Computed values

[DFT (r2SCAN)] Cu2GeS3 (Cmc21): principal EFG component V_zz at the Cu site = 2.95 ×10²¹ V/m², EFG asymmetry parameter η at the Cu site = 0.13, absolute value of the nuclear quadrupole coupling constant of copper = 15.7 MHz, highest-frequency Cu NQR line = 7.86 MHz, principal EFG component V_zz at the Ge site = -8.05 ×10²¹ V/m², EFG asymmetry parameter η at the Ge site = 0.72